When Ta2FeMnBiSr3O12 (Cc) is calculated with HSE06, the calculated E_gap is 2.08 eV. We ran r2SCAN on Y8Si (P2_1/c) (nonmagnetic calculation) and found that its calculated E_gap is 0.00 eV. When TiZnN2 (Pmc2_1) is calculated with HSE06, the calculated E_gap is 3.07 eV. When FeCo2CuO5 (Cm) is calculated with r²SCAN+U, the calculated E_gap is 0.32 eV.